Computed values

clean monoclinic HfO2(-111) surface, surface Hf atom (bonded to 6 O, and to C of the adsorbate; 1.3 Å below the adsorbate-free surface's top heavy atom) beside intact adsorbed hexafluorobutadiene, coverage 0.76 per nm² by PBEsol ΔSCF on r2SCAN+rVV10 geometries (remark: its lab check passed, but had no case like this; its calibration, in a metal, may not carry over; at best metastable, as a reacted form is lower; less sure for a transition metal in a compound) → binding energy Eb of the hafnium 4f7/2 level with respect to the vacuum level of the surface without adsorbates (calibrated to one measured line) 20.92 eV